{"formula": "TiFe5B2 (titanium iron boride)", "sg": "Immm, No. 71", "case": "on the lattice of HfFe5B2", "xc": "r2SCAN", "remark": "doubtful", "net spin moment [μB/atom]": 1.4}
{"formula": "Ca2AlCrF10 (calcium aluminum chromium fluoride)", "sg": "P-1, No. 2", "case": "at 6 GPa", "xc": "HSE06", "net spin moment [μB/atom]": 0.2}
{"formula": "Cu2BiMnSe4 (copper bismuth manganese selenide)", "sg": "I-42m, No. 121", "xc": "HSE06", "net spin moment [μB/atom]": 0.5}
{"formula": "MnFe3Pd3Ni intermetallic", "sg": "Pmm2, No. 25", "case": "at 2 GPa", "xc": "r2SCAN", "net spin moment [μB/atom]": 1.9}